Simulation summary

MoVB (space group Cmcm) was studied in RPA@r2SCAN, where its formation energy per atom equals -0.51 eV per atom.

Within PET-MAD-S 1.6+D3(BJ) (machine-learned potential), ZnNa4Sb2 (space group R-3m) is found to have a formation energy per atom of -0.47 eV per atom.

CdAu2SiSe4 (space group Pmn21) was studied in GW (G₀W₀@HSE06), where its calculated direct gap Eg,dir equals 2.230 eV and its median optical transition energy equals 5.536 eV.

RbTl2AsF6 (space group Fm-3m) was studied in DFT-LDA, where its directional harmonic mean hole mass ⟨1/mh*⟩⁻¹ equals 1.578 m₀.

WCo5Si4 (space group P4/mmm) was studied in GGA-PBEsol, where its magnetization M equals 0.25 μB per atom.

Within HSE, V2WCN2 (space group I4/mmm) is found to have a formation energy per atom of -0.50 eV per atom.

WZ InP was studied in PET-OMat-S+D3(BJ) (machine-learned potential), where its C44 equals 26.48 GPa, its VRH Poisson's ratio equals 0.289, its HV (empirical estimate) equals 4.716 GPa, its speed of sound (longitudinal, polycrystalline) equals 4.714 km/s, its shear sound speed (polycrystalline) equals 2.568 km/s and its elastic Debye temperature θD equals 289.5 K. Experimentally, InP (F-43m) has a Poisson's ratio of 0.36 and a microindentation hardness of 4.1 GPa. Experimentally, InP (zincblende, F-43m) has a longitudinal speed of sound of 5.13 km/s (300 K), a transverse speed of sound of 3.1 km/s (300 K) and a Debye temperature of 420 K (273 K, calorimetric).

PbSrK2I6 (space group Fm-3m) (at the lattice parameters of K2CaPbI6) was studied in r²SCAN, where its electron effective mass equals 0.34 m₀.

Al3Cu8CoTi4 (space group P4/mmm) (-1.6% (001) biaxial strain) was studied in GGA-PBEsol, where its density of states within about 0.4 eV of the Fermi energy equals 0.806 states/eV per atom, its spin polarization near the Fermi level equals -13.01 %, its maximum spin magnetic moment on a single atom equals 1.323 μ_B and its average of the two in-plane principal stresses (tension taken as positive) equals -1.348 GPa.

Within r²SCAN, ScLa2Te (space group R-3m) is found to have a V/N of 34.3 Å3/atom.

Within EV93, KIF (space group I4/mmm) is found to have a calculated Eg of 1.48 eV.

Within GGA-PBEsol, OsCaSrH6 (space group F-43m) is found to have a V/N of 11.1 Å3/atom.

ordered Hg0.75Zn0.25S0.25Te0.75 (space group R3m) was studied in HSE, where its calculated direct gap Eg,dir equals 0.493 eV, its shear modulus (VRH average) equals 16.64 GPa, its VRH-averaged elastic modulus E equals 44.43 GPa, its C11 equals 72.91 GPa, its C12 equals 35.68 GPa and its C13 equals 27.29 GPa.

CaPdSn6 (space group P4/mmm) was studied in PET-OMAD-S (machine-learned potential), where its lowest q = 0 optical phonon frequency ν_opt (minus sign if imaginary) equals 27.46 1/cm.

CoPtNiSi3 (space group Pmm2) (-1.2% uniaxial strain along [100]) was studied in r²SCAN, where its cell length a equals 3.683 Å, its unit-cell parameter b equals 3.808 Å, its unit-cell parameter c equals 5.769 Å, its ρ equals 8.146 g/cc, its average nearest-neighbor distance ⟨dNN⟩ equals 2.319 Å and its minimum distance from Si to its nearest neighbors equals 2.239 Å.

AlSc4AgSe8 (space group P-42m) (-1.2% uniaxial strain parallel to [100]) was studied in r²SCAN, where its directional harmonic mean hole mass ⟨1/mh*⟩⁻¹ equals 1.159 m₀, its E_strain equals 0.238 meV atom⁻¹ and its stress along the uniaxial loading direction (positive for tension) equals -0.198 GPa.

Within PBEsol+DMFT, GaAu2Mn (space group Pmmm) is found to have a maximum long-time d-shell magnetic moment in the paramagnetic phase of 3.652 μ_B and a largest instantaneous d-shell moment m_inst of 3.763 μ_B.

Within r²SCAN, TlRbLi2Te2 (space group P4mm) is found to have a C11 of 33.98 GPa, a C12 of 2.52 GPa, a C13 of 12.28 GPa, a C33 of 20.22 GPa and a C44 of -0.80 GPa.

Mg3YTe4 (space group Cmmm) (+1% biaxial strain in the (001) plane) was studied in r²SCAN, where its density of states within about 0.2 eV of the Fermi energy equals 0.364 states/eV per atom, its E_strain equals 1.546 meV atom⁻¹ and its average of the two in-plane principal stresses (tension taken as positive) equals 0.917 GPa.

AuPdHf (space group I4mm) was studied in PET-OMat-S (machine-learned potential), where its lowest q = 0 optical phonon frequency ν_opt (minus sign if imaginary) equals 113.2 1/cm.

SrGe2P2 (space group R-3m) (+0.75% uniaxial strain parallel to [0001]) was studied in mBEEF (remark: doubtful: the gap is so narrow that the bands may be crossed or inverted), where its calculated direct gap Eg,dir equals 0.175 eV.

ordered InP0.25As0.75 (space group Amm2) was studied in B3PW91, where its calculated Eg equals 0.78 eV.

Within HSE, UAgSi (space group P63/mmc) is found to have a density of states within about 0.2 eV of the Fermi energy of 0.450 states/eV per atom, a spin polarization near the Fermi level of 38.61 % and a maximum spin magnetic moment on a single atom of 2.376 μ_B.

C2H16Ga9N (space group P21) was studied in r2SCAN+D3(BJ) (remark: doubtful), where its directional harmonic mean hole mass ⟨1/mh*⟩⁻¹ equals 1.450 m₀.